Calculated properties

| Formula | Case | Functional | Remark | Result |
|---|---|---|---|---|
| amorphous indium zinc oxide with an atomic In:Zn ratio of 1:3 | O atom (neighbours Zn at 1.96 Å (which has 4 O), Zn at 2.02 Å (4 O), Zn at 2.03 Å (4 O), In at 2.13 Å (5 O)), pristine, quenched model 1, 1 eV broadening, energies calibrated against the measured ZnO peak | r²SCAN with a full core hole | such values missed their lab check; a learned potential made the glass | photon energy at which the O K-edge absorption cross section first reaches 0.25 Mb 531.62 eV; O K-edge XAS intensity-weighted average energy (IWAE, 528–548 eV) 538.73 eV; O K-edge XAS peak position (1st of 3 peaks) 533.4 eV; O K-edge XAS peak position (peak 2 of 3) 535.9 eV; energy position of peak 3 of 3 in the O K-edge absorption spectrum 545.9 eV |
| a-InGaZnO₄ cooled at a rate of 3 × 10¹² K/s | O atom (of a hydroxyl; neighbours In at 2.19 Å (which has 6 O), In at 2.20 Å (5 O), In at 2.29 Å (5 O); H at 0.997 Å; 1.0 Å from the defect) at interstitial H (charge +1; as a hydroxyl; nearest metals In at 2.5 Å, In at 2.7 Å, In at 2.7 Å, Zn at 2.7 Å and Ga at 2.7 Å), convolved with a 1 eV broadening function, energies calibrated on the observed peak of ZnO | r²SCAN with a full core hole | such values missed their lab check; a learned potential made the glass | photon energy at which the O K-edge absorption cross section first reaches 0.25 Mb 533.59 eV; O K-edge XAS intensity-weighted average energy (IWAE, 528–548 eV) 539.29 eV; O K-edge XAS peak position (1st of 2 peaks) 536.5 eV; O K-edge XAS peak position (peak 2 of 2) 538.9 eV |
| In₂O₃ (amorphous) | O atom (neighbours In at 2.05 Å (which has 5 O), In at 2.09 Å (5 O), In at 2.17 Å (5 O); 2.78 Å from the defect) at an O vacancy (charge +2; the missing O was bonded to 4 In; nearest metals In at 2.1 Å, In at 2.2 Å, In at 2.9 Å, In at 3.0 Å and In at 3.9 Å), convolved with a 1 eV broadening function, energies calibrated on the observed peak of ZnO | r²SCAN with a full core hole | such values missed their lab check; a learned potential made the glass | photon energy at which the O K-edge absorption cross section first reaches 0.25 Mb 531.24 eV; O K-edge XAS intensity-weighted average energy (IWAE, 528–548 eV) 538.25 eV; O K-edge XAS peak position (1st of 4 peaks) 533.0 eV; O K-edge XAS peak position (peak 2 of 4) 537.5 eV; energy position of peak 3 of 4 in the O K-edge absorption spectrum 540.1 eV; O K-edge NEXAFS peak position (4th of 4) 542.4 eV |
| amorphous multicomponent oxide with In, Ga and Zn cations in a mole ratio of 2:1:1 | mean spectrum of 8 random O atoms, pristine, quenched model 3, 1 eV broadening, energies calibrated against the measured ZnO peak | r²SCAN with a full core hole | such values missed their lab check; a learned potential made the glass | photon energy at which the O K-edge absorption cross section first reaches 0.25 Mb 531.59 eV; O K-edge XAS intensity-weighted average energy (IWAE, 528–548 eV) 538.33 eV; O K-edge XAS peak position (1st of 2 peaks) 533.5 eV; O K-edge XAS peak position (peak 2 of 2) 538.6 eV |
| amorphous In-Ga-Zn oxide (In:Ga:Zn = 1:3:2) | O atom (neighbours Ga at 1.82 Å (which has 4 O), Ga at 1.83 Å (4 O), Zn at 2.11 Å (4 O)), defect-free, quenched sample 2, 1 eV broadening, energy scale calibrated to ZnO's measured peak | LAK with a full core hole on r²SCAN geometries | such values missed their lab check; a learned potential made the glass | photon energy at which the O K-edge absorption cross section first reaches 0.25 Mb 532.14 eV; O K-edge XAS intensity-weighted average energy (IWAE, 528–548 eV) 538.69 eV; O K-edge XAS peak position (1st of 4 peaks) 534.5 eV; O K-edge XAS peak position (peak 2 of 4) 536.7 eV; energy position of peak 3 of 4 in the O K-edge absorption spectrum 542.7 eV; O K-edge NEXAFS peak position (4th of 4) 546.1 eV |
| amorphous In-Ga-Zn oxide (In:Ga:Zn = 4:1:1) | O atom (neighbours In at 2.10 Å (which has 5 O), In at 2.12 Å (5 O), In at 2.12 Å (5 O), In at 2.52 Å (6 O); 2.74 Å from the defect) at an O vacancy (charge +2; the missing O was bonded to 3 In and 1 Zn; nearest metals In at 2.3 Å, In at 2.4 Å, In at 2.4 Å, Zn at 2.7 Å and Ga at 3.6 Å), 1 eV broadening, energy scale calibrated to ZnO's measured peak | r²SCAN with a full core hole | such values missed their lab check; a learned potential made the glass; includes a lasting rearrangement of the glass | photon energy at which the O K-edge absorption cross section first reaches 0.25 Mb 531.08 eV; O K-edge XAS intensity-weighted average energy (IWAE, 528–548 eV) 538.24 eV; O K-edge XAS peak position (1st of 4 peaks) 533.2 eV; O K-edge XAS peak position (peak 2 of 4) 536.6 eV; energy position of peak 3 of 4 in the O K-edge absorption spectrum 538.9 eV; O K-edge NEXAFS peak position (4th of 4) 542.3 eV |
| amorphous multicomponent oxide with In, Ga and Zn cations in a mole ratio of 3:1:1 | O atom (neighbours In at 2.11 Å (which has 5 O), In at 2.14 Å (6 O), In at 2.18 Å (6 O), In at 2.31 Å (4 O); 2.59 Å from the defect) at an O vacancy (charge 0; the missing O was bonded to 4 In; nearest metals In at 1.9 Å, In at 2.0 Å, In at 2.6 Å, In at 2.6 Å and In at 3.6 Å), convolved with a 1 eV broadening function, energies calibrated on the observed peak of ZnO | r²SCAN with a full core hole | such values missed their lab check; a learned potential made the glass | photon energy at which the O K-edge absorption cross section first reaches 0.25 Mb 531.46 eV; O K-edge XAS intensity-weighted average energy (IWAE, 528–548 eV) 538.35 eV; O K-edge XAS peak position (1st of 4 peaks) 534.0 eV; O K-edge XAS peak position (peak 2 of 4) 536.8 eV; energy position of peak 3 of 4 in the O K-edge absorption spectrum 539.1 eV; O K-edge NEXAFS peak position (4th of 4) 544.8 eV |
| amorphous In-Ga oxide (In:Ga = 3:1) | O atom (of those within 4 Å) whose 1s level changes most at an O vacancy (charge +2) | r²SCAN with a full core hole | such values missed their lab check; a learned potential made the glass; some sites include a lasting rearrangement of the glass | 16-site average of the O K-shell photoabsorption threshold Eth (0.25 Mb crossing, 1 eV smearing, calibrated to the experimental ZnO peak position) 531.69 eV; lowest site-resolved O K-edge NEXAFS onset (16 sites, threshold of 0.25 Mb, spectra broadened by 1 eV and calibrated to the experimental peak of ZnO) 530.75 eV; maximum O K-edge absorption onset over 16 sites (cross-section threshold 0.25 Mb, 1 eV broadening, calibrated to the measured ZnO peak) 532.43 eV; 1σ(E_onset) for O K-edge absorption over 16 sites 0.44 eV; mean O K-edge onset energy of the 5 sites coordinated by 2 In and 1 Ga (at a cross section of 0.25 Mb, 1 eV broadening, aligned to the experimental ZnO peak) 531.79 eV; mean O K-edge onset energy of the 4 sites coordinated by 3 In and 1 Ga (at a cross section of 0.25 Mb, 1 eV broadening, aligned to the experimental ZnO peak) 531.91 eV |
| amorphous In-Ga-Zn oxide (In:Ga:Zn = 5:1:6) | O atom (neighbours Zn at 2.05 Å (which has 4 O), In at 2.08 Å (5 O), In at 2.17 Å (6 O), In at 2.18 Å (6 O)), defect-free, quenched sample 1, 1 eV broadening, energy scale calibrated to ZnO's measured peak | LAK with a full core hole on r²SCAN geometries | such values missed their lab check; a learned potential made the glass | photon energy at which the O K-edge absorption cross section first reaches 0.25 Mb 531.65 eV; O K-edge XAS intensity-weighted average energy (IWAE, 528–548 eV) 538.33 eV; O K-edge XAS peak position (1st of 2 peaks) 534.3 eV; O K-edge XAS peak position (peak 2 of 2) 537.4 eV |
| amorphous indium zinc oxide with an atomic In:Zn ratio of 1:1 | O atom (neighbours Zn at 1.95 Å (which has 4 O), In at 2.05 Å (5 O), In at 2.11 Å (6 O)), pristine, quenched model 1, 1 eV broadening, energies calibrated against the measured ZnO peak | r²SCAN with a full core hole | such values missed their lab check; a learned potential made the glass | photon energy at which the O K-edge absorption cross section first reaches 0.25 Mb 531.42 eV; O K-edge XAS intensity-weighted average energy (IWAE, 528–548 eV) 538.63 eV; O K-edge XAS peak position (1st of 3 peaks) 533.2 eV; O K-edge XAS peak position (peak 2 of 3) 537.5 eV; energy position of peak 3 of 3 in the O K-edge absorption spectrum 545.7 eV |
| amorphous multicomponent oxide with In, Ga and Zn cations in a mole ratio of 4:2:3 | O atom (of those within 4 Å) whose 1s level changes most at an O vacancy (charge +2) | r²SCAN with half a core hole | such values missed their lab check; a learned potential made the glass; some sites aren't minima in HSE06; some sites include a lasting rearrangement of the glass | 16-site average of the O K-shell photoabsorption threshold Eth (0.25 Mb crossing, 1 eV smearing, calibrated to the experimental ZnO peak position) 531.70 eV; lowest site-resolved O K-edge NEXAFS onset (16 sites, threshold of 0.25 Mb, spectra broadened by 1 eV and calibrated to the experimental peak of ZnO) 530.64 eV; maximum O K-edge absorption onset over 16 sites (cross-section threshold 0.25 Mb, 1 eV broadening, calibrated to the measured ZnO peak) 533.24 eV; 1σ(E_onset) for O K-edge absorption over 16 sites 0.81 eV; O K-edge NEXAFS centroid position (528 to 548 eV, broadened by 1 eV, energy axis calibrated on the experimental ZnO peak, mean of 16 absorbing sites) 538.57 eV; O K-edge absorption centroid (528–548 eV, 1 eV broadening, calibrated to the measured ZnO peak, minimum over 16 sites) 537.87 eV |
| amorphous indium gallium oxide with an atomic In:Ga ratio of 1:1 | O atom (neighbours Ga at 1.84 Å (which has 4 O), Ga at 1.85 Å (4 O), In at 2.12 Å (6 O)), pristine, quenched model 1, 1 eV broadening, energies calibrated against the measured ZnO peak | LAK with a full core hole on r²SCAN geometries | such values missed their lab check; a learned potential made the glass | photon energy at which the O K-edge absorption cross section first reaches 0.25 Mb 532.32 eV; O K-edge XAS intensity-weighted average energy (IWAE, 528–548 eV) 539.01 eV; O K-edge XAS peak position (1st of 3 peaks) 534.0 eV; O K-edge XAS peak position (peak 2 of 3) 536.3 eV; energy position of peak 3 of 3 in the O K-edge absorption spectrum 538.7 eV |
| amorphous Ga2O3 | O atom (neighbours Ga at 1.78 Å (which has 4 O), Ga at 1.78 Å (4 O); 3.63 Å from the defect) at an O vacancy (charge 0; the missing O was bonded to 3 Ga; nearest metals Ga at 1.3 Å, Ga at 1.7 Å, Ga at 2.4 Å, Ga at 3.3 Å and Ga at 3.7 Å), 1 eV broadening, energy scale calibrated to ZnO's measured peak | r²SCAN with a full core hole | such values missed their lab check; a learned potential made the glass | photon energy at which the O K-edge absorption cross section first reaches 0.25 Mb 531.52 eV; O K-edge XAS intensity-weighted average energy (IWAE, 528–548 eV) 538.74 eV; O K-edge XAS peak position (1st of 4 peaks) 533.3 eV; O K-edge XAS peak position (peak 2 of 4) 535.9 eV; energy position of peak 3 of 4 in the O K-edge absorption spectrum 539.4 eV; O K-edge NEXAFS peak position (4th of 4) 543.7 eV |
| amorphous multicomponent oxide with In, Ga and Zn cations in a mole ratio of 3:1:2 | O atom (neighbours Ga at 1.84 Å (which has 4 O), Zn at 1.94 Å (4 O), In at 2.13 Å (6 O)), pristine, quenched model 2, 1 eV broadening, energies calibrated against the measured ZnO peak | LAK with a full core hole on r²SCAN geometries | such values missed their lab check; a learned potential made the glass | photon energy at which the O K-edge absorption cross section first reaches 0.25 Mb 532.14 eV; O K-edge XAS intensity-weighted average energy (IWAE, 528–548 eV) 538.37 eV; O K-edge XAS peak position (1st of 3 peaks) 534.1 eV; O K-edge XAS peak position (peak 2 of 3) 536.9 eV; energy position of peak 3 of 3 in the O K-edge absorption spectrum 540.2 eV |
| amorphous multicomponent oxide with In, Ga and Zn cations in a mole ratio of 2:2:1 | O atom (neighbours Ga at 1.88 Å (which has 4 O), In at 2.08 Å (4 O), In at 2.15 Å (6 O), In at 2.40 Å (6 O)), pristine, quenched model 3, 1 eV broadening, energies calibrated against the measured ZnO peak | r²SCAN with half a core hole | such values missed their lab check; a learned potential made the glass | photon energy at which the O K-edge absorption cross section first reaches 0.25 Mb 531.89 eV; O K-edge XAS intensity-weighted average energy (IWAE, 528–548 eV) 538.92 eV; O K-edge XAS peak position (1st of 2 peaks) 533.1 eV; O K-edge XAS peak position (peak 2 of 2) 538.4 eV |